DFT results

[PBE0-D3(BJ)] gaseous BiMe2Ph: dipole moment = 0.21 D, HOMO energy = -6.72 eV, theoretical HOMO-LUMO gap = 6.17 eV, zero-point energy = 425.3 kJ/mol, standard entropy at 298 K = 445 J/(mol K), harmonic wavenumber of the strongest infrared band = 751 cm-1
[HSE06-D3(BJ)//r2SCAN+rVV10] amorphous TiO2 film surface with an areal OH density of 4.1/nm², ethanol adsorbed, 1.46 nm² of surface per supercell (remark: not checked against measurements; one patch of a glass that a learned potential made): molecular adsorption energy (negative if bound) = -1.18 eV
[transition-state theory with Eckart tunneling on PW6B95-D3(BJ)//ωB97X-D3(BJ)] gas-phase ligand exchange SiH3N(CH3)2 + Zn(C2H5)2 → SiH3CH2CH3 + Zn(N(CH3)2)(C2H5) (remark: not checked against measurements): log10 of the rate constant in cm³ molecule⁻¹ s⁻¹ (100 °C, high-pressure limit) = -25.8, log10 of the rate constant in cm³ molecule⁻¹ s⁻¹ (200 °C, high-pressure limit) = -23.8, log10 of the rate constant in cm³ molecule⁻¹ s⁻¹ (300 °C, high-pressure limit) = -22.5, log10 of the rate constant in cm³ molecule⁻¹ s⁻¹ (400 °C, high-pressure limit) = -21.5
[scalar-relativistic CCSD(T)] an isolated pair of neutral B and As atoms, lowest electronic state found, relative to the separate atoms (remark: not checked against measurements): interaction energy (0.35 Å apart) = 972.9 eV, interaction energy (0.4 Å apart) = 700.5 eV, interaction energy (0.45 Å apart) = 503.0 eV, interaction energy (0.5 Å apart) = 364.8 eV, interaction energy (0.6 Å apart) = 201.7 eV, interaction energy (0.7 Å apart) = 119.2 eV
[r2SCAN] a-GaZnO (Ga:Zn = 1:2), Zn atom (bonded to 4 O; 3.17 Å from the defect) at interstitial H (charge -1; as a hydroxyl; nearest metals Ga at 2.3 Å, Zn at 2.3 Å, Zn at 2.4 Å, Zn at 2.6 Å and Zn at 2.7 Å) (remark: not checked against measurements; a learned potential made the glass; metals trap two of the electrons, and in HSE06 such forms are almost never as stable as charge +1; includes a lasting rearrangement of the glass; without the cell's charged background, about 0.2 eV higher per unit of positive charge; with the core hole its sign may differ): initial-state Zn 1s binding-energy shift (relative to its element's mean in the defect-free film) = -0.01 eV, initial-state Zn 1s binding-energy shift (relative to the same atom without the defect) = 0.07 eV
[harmonic transition-state theory on RPBE//rev-vdW-DF2] surface step H2O* + Cl* ⟶ HCl* + OH* on tetragonal MoSi2(112) terminated by Si (remark: a lower minimum lies just before the saddle): log10 of the forward rate constant in s⁻¹ (200 °C, per site at unit coverages) = 9.0, log10 of the forward rate constant in s⁻¹ (300 °C, per site at unit coverages) = 9.4, log10 of the forward rate constant in s⁻¹ (400 °C, per site at unit coverages) = 9.8
[LAK on r2SCAN geometries] InGaZnO4 (amorphous, low density, 4.75 g/cm³), O atom (bonded to 2 In and 1 Ga; 3.14 Å from the defect) at an O vacancy holding one H (charge +1; as H on metal; the missing O was bonded to 1 In, 1 Ga and 1 Zn; nearest metals Zn at 1.8 Å, Ga at 2.2 Å, In at 2.2 Å, Ga at 3.2 Å and Zn at 3.7 Å) (remark: such values missed their lab check; a learned potential made the glass; the sign means little, as η is near 1): quadrupole coupling C_Q of ¹⁷O = 4.65 MHz
[HSE06] baddeleyite (ZrO2), O-O pair (O_i–O_i), ground-state structure at each charge state q (remark: the supercell may bias an open shell's anisotropy; not checked against measurements): transition level above the valence band top at a hydrostatic volume change of -1.5% (+2/+1) = 1.250 eV, transition level above the valence band top at a hydrostatic volume change of +1.5% (+2/+1) = 1.252 eV, transition level above the valence band top at -2% biaxial strain in the (001) plane (+2/+1) = 1.285 eV, transition level above the valence band top at +2% biaxial strain in the (001) plane (+2/+1) = 1.208 eV, transition level above the valence band top at -1% strain under uniaxial stress along [100] (+2/+1) = 1.246 eV, transition level above the valence band top at +1% strain under uniaxial stress along [100] (+2/+1) = 1.241 eV